DFT results

## Sc3NiSn2 [Pnma]
r²SCAN results
shear modulus of elasticity: 45 GPa
Young's modulus (Y): 114 GPa

## vacancy-ordered double perovskite Rb2TiCl6 [Fm-3m, #225]
r2SCAN+rVV10 results
shear modulus of elasticity: 10 GPa
Young's modulus (Y): 26 GPa

## Zr2RhGe2 [C2/m, #12]
r²SCAN results
shear modulus of elasticity: 74 GPa
Young's modulus (Y): 191 GPa

## Y2Hf2N3 [C2/m, #12]
r²SCAN results
shear modulus of elasticity: 113 GPa
Young's modulus (Y): 277 GPa

## Zr4SiN2 [Cmcm]
r²SCAN results
shear modulus of elasticity: 101 GPa
Young's modulus (Y): 257 GPa

## TaGa2 [P6_3/mmc, #194]
r²SCAN results
shear modulus of elasticity: 36 GPa
Young's modulus (Y): 100 GPa

## Ra3LaO4 [C2/m]
GGA-PBEsol results
shear modulus of elasticity: 38 GPa
Young's modulus (Y): 98 GPa

## Ti4CrBi2 [I4/mcm, #140]
r²SCAN results
shear modulus of elasticity: 49 GPa
Young's modulus (Y): 119 GPa

## RbRe3As2 [C2/m, #12]
r²SCAN results
shear modulus of elasticity: 28 GPa
Young's modulus (Y): 73 GPa

## SrEu2Zn [P4/mmm, #123]
r2SCAN+rVV10 results
shear modulus of elasticity: 15 GPa
Young's modulus (Y): 36 GPa

## K2Sn(SeO4)2 [R-3m]
r²SCAN results
shear modulus of elasticity: 23 GPa
Young's modulus (Y): 59 GPa

## La31Y [Pm-3m]
r²SCAN results
shear modulus of elasticity: 9 GPa
Young's modulus (Y): 25 GPa